First-principles data

compound, symmetry, functional, remark, result
Zn2OS, I-42d, DFT (r2SCAN), -, hole effective mass (harmonic mean over directions) 0.549 m0
K2CdSnBr6, R3, DFT (r2SCAN), -, hole effective mass (harmonic mean over directions) 0.836 m0; VRH shear modulus G 6.93 GPa; Hill-averaged Young's modulus 18.95 GPa; C11 37.20 GPa; C12 23.32 GPa
LuAlCO, P63mc, vdW-DF2, -, hole effective mass (harmonic mean over directions) 0.571 m0
Cs2Te5, C2/m, mTASK, doubtful, hole effective mass (harmonic mean over directions) 0.536 m0
ZnSiSb2, I-42d, DFT (r2SCAN), -, hole effective mass (harmonic mean over directions) 0.124 m0; highest zone-center phonon frequency of the computed cell 341.3 cm-1
ScCdAlO4, R3m, DFT-PBEsol, doubtful, hole effective mass (harmonic mean over directions) 2.738 m0
CsCuC2, P4/mmm, DFT-PBEsol, doubtful, hole effective mass (harmonic mean over directions) 0.777 m0
Li2BaTe2, I4/mmm, PBEsol+D3(BJ), -, hole effective mass (harmonic mean over directions) 0.429 m0
CaTlInBr4, Cm, DFT (LDA), -, hole effective mass (harmonic mean over directions) 1.296 m0; highest zone-center phonon frequency of the computed cell 214.8 cm-1; mixing energy relative to CaTl2Br4 and CaIn2Br4 in the C2/m structure 0.326 meV per atom
ZrAuGa, F-43m, rSCAN, doubtful, hole effective mass (harmonic mean over directions) 0.891 m0
Pb2InO3F, P4/nmm, vdW-DF3-opt1, -, hole effective mass (harmonic mean over directions) 0.804 m0
SrCa2N2, P-3m1, r2SCAN+rVV10, -, hole effective mass (harmonic mean over directions) 1.435 m0